DFT results

[DFT-PBEsol] Cr3W6Mo2 [C2/m]: volume per atom = 15 Å³ per atom
[hybrid DFT (HSE06)] Mg3HgTeSe3 [Imm2]: crystal density = 4.616 g/cm³, average distance from each atom to its closest neighbor = 2.615 Å, a = 8.664 Å, cell length b = 8.673 Å, unit-cell edge length c = 12.22 Å
[DFT-PBEsol] TiNiGe [P-6m2], on the lattice of TiIrGe: elastic stiffness c13 = 57.79 GPa, elastic stiffness c33 = 196.9 GPa, elastic stiffness c44 = 57.30 GPa, ν_VRH = 0.261, isotropic aggregate V_P = 5.300 km s⁻¹, polycrystalline transverse sound velocity = 3.015 km s⁻¹
[mBEEF] Pd2LuSb [Fm-3m, no. 225]: volume per atom = 18 Å³ per atom